Simulation summary

Within PBE+D3(BJ), W2Mo2S7Se (P3m1) is found to have a hole eff. mass (directional harmonic avg.) of 0.858 m_e, a shear modulus (VRH average) of 47.23 GPa, a Young's modulus E in the Hill approximation of 113.5 GPa, an elastic stiffness constant C11 of 236.6 GPa and an elastic stiffness constant C12 of 51.80 GPa.
Within GGA-PBE, H2TaNbO6 (R32) is found to have a hole eff. mass (directional harmonic avg.) of 0.790 m_e.